| Compound | System | Theory | Remark | Segregation energy from a substitutional site in bulk W (negative if bound) (most stable site) [eV] |
|---|---|---|---|---|
| Cl at the Σ3 (112)[1-10] symmetric tilt grain boundary in bcc W | one solute atom per 0.74 nm² | RPBE | the same calculation in r2SCAN missed its lab check | -0.76 |